Simulation summary

Within PBE0-D3(BJ)//ωB97X-D3(BJ), gaseous IrO(hfac)(CO) (hfac: hexafluoroacetylacetonate) (remark: the singlet is spin-contaminated, so the true gap may be twice this; strong spin-orbit coupling is left out) is found to have a ΔEST (singlet minus triplet) of 27.6 kJ mol⁻¹.
gaseous Mo(CH3N(CH3)NH)I3 was studied in r2SCAN-D4//ωB97X-D3(BJ) (remark: the singlet is spin-contaminated, so the true gap may be twice this), where its ΔEST (singlet minus triplet) equals 36.2 kJ mol⁻¹.